Calculated properties

At the HSE12s level, the Al3Ru6Nb2Ti(001) surface in Immm (slab thickness = 6.5 Å) (remark: doubtful: it includes the strain energy of another functional's geometry) shows a surface energy of 3.03 J/m².

At the r2SCAN level, Vac_Ni[0] (next to 4 Fe and 8 Ni) in Ni5PtCoFe in P4/mmm (32-atom supercell, referenced to the pure elements) (remark: doubtful: it includes the strain energy of another functional's geometry) shows a defect formation energy of 1.45 eV.

At the r2SCAN level, Zr substituting for Pt in Pt2Al3 in P-3m1 (1 in 18) shows a density of states within about 0.4 eV of the Fermi level of 0.240 states/eV per atom.

At the LDA level, InSn11O6F6Br6 in P1 shows a largest spin moment on one atom of 0.157 μB.

At the PBEsol level, CuMn3O4 in Fmmm shows a net moment of 1.26 μB per atom.

At the HISS level, the Pt2YSrP2(11-20) surface in P-3m1 (slab thickness = 8.2 Å) shows a density of states within about 0.2 eV of the Fermi level of 0.285 states/eV per atom.

According to r2SCAN, Cr2MoVN4 in P-6m2 has a lattice constant a of 2.764 Å, a lattice constant c of 10.50 Å, a density of 7.333 g/cm³, a mean distance to the nearest neighbour of 2.054 Å and a shortest distance between two atoms of 2.035 Å.

At the PBEsol level, the Pt2GeSi(100) surface in Pmma (slab thickness = 7.3 Å) shows a surface energy of 0.84 J/m².

According to r2SCAN, Va_Ta[0] (site 2 of 5) in VTa5C3 in P3m1 (36-atom supercell, referenced to the pure elements) has a defect formation energy of 5.25 eV.

According to r2SCAN, the ZnCdS2(010) surface in Pna21 (slab thickness = 11.9 Å) has a surface energy of 0.45 J/m².

At the N12-SX level, the GaBiO3(100) surface in Pnma (slab thickness = 8.4 Å) (remark: doubtful: it includes the strain energy of another functional's geometry) shows a surface energy of 0.64 J/m².

At the r2SCAN+SOC level, Sr_Zr[0] in AlZrSr2O6 in Fm-3m (40-atom supercell, referenced to the pure elements) shows a defect formation energy of 10.14 eV.